Computed values

- amorphous Si4O5N2, reaction Si-N + HBr → Si-Br + H-N of one molecule with one Si-N bond, at one 1.62 Å bond picked for a low transition state, with the attacked Si bonded to 4 N, and the leaving N to 2 Si at an angle of 142° to the bond: transition-state theory on r2SCAN+rVV10 (remark: not checked against measurements; a learned potential made the glass; the highest of 2 saddles; the attacked bond doesn't fully break; no tunnelling or back reaction) log10(A/s⁻¹) at 25 °C (ZPE term included in A) 11.9, decadic logarithm of the rate coefficient in s⁻¹ for a molecule in the site neighbouring the bond at 400 °C 10.2, log10(r/s⁻¹) for the per-bond rate r at 400 °C and an equilibrium gas pressure of 1 bar 6.4, log10(A/s⁻¹) at 400 °C (ZPE term included in A) 11.8, decadic logarithm of the rate coefficient in s⁻¹ for a molecule in the site neighbouring the bond at 900 °C 10.8, log10(r/s⁻¹) for the per-bond rate r at 900 °C and an equilibrium gas pressure of 1 bar 6.1